| compound | system | functional | remark | infrared intensity (per cell, field normal to the surface) [km/mol] |
|---|---|---|---|---|
| low-cristobalite SiO2(101) (single-silanol coverage: 4.9 nm⁻²) | band of the rock of CH2 bonded to two C (the 4th highest in wavenumber of 5 such; one mode per cell) at the reacting site after the step O-H* + Ir(EtCp)(cod) → O-Ir(cod)* + EtCpH (cod = 1,5-cyclooctadiene), 1.6 nm² cell | rev-vdW-DF2 | not checked against measurements; the product may have lower forms | 0.1 |
| otherwise H-terminated Si(110) | band of the antisymmetric deformation of SiH3 bonded to Si (2 modes per cell) at the reacting site after the step Si2H6(g) → Si2H5* + H* (at two bonded surface atoms (bare Si and bare Ge)), 1.3 nm² cell | rev-vdW-DF2 | not checked against measurements; the product may have lower forms | 50 |